Computed values

At the r2SCAN+rVV10 level, CuC3H6S3I (space group P-1) shows an energy spacing of the two uppermost valence bands of 0.23 eV.

At the r2SCAN level, Hf2Nb2Ru (space group I4/mmm) shows a theoretical electronic band gap of 0.00 eV.

According to r2SCAN + spin-orbit coupling, PtF4 (platinum tetrafluoride) (space group Fdd2) has a r2SCAN+SOC band gap of 1.71 eV.

At the r2SCAN level, Sr2Pt4Ge3Bi (space group P-4m2) shows a ρ × λ (worst axis) of 46.6 ×10⁻¹⁶ Ω m².

According to r2SCAN, Zr5NiZn4 (space group P4/mmm) has a volume per atom of 18.0 Å^3/atom.

At the r2SCAN+rVV10 level, Sc3Te4 (space group C2/m) shows a ρ × λ (worst axis) of 210 ×10⁻¹⁶ Ω m².

At the r2SCAN level, SrPbU2O8 (space group R-3m) shows a density of states effective mass for electrons of 14 m0, a conduction band effective density of states Nc at 300 K of 1.3e+21 per cm³, an energy distance from the lowest conduction band to the next of 0.00 eV, a hole effective mass of 1.8 m0, a DOS effective mass m*_DOS (holes) of 4.0 m0 and a Nv at 300 K of 2e+20 per cm³.

At the r2SCAN level, TbFeGe2 (space group P2_1/m) (remark: 4f moments left out) shows a logarithmic volume derivative of the magnetic moment of 1.86 and a bulk modulus of 93.8 GPa.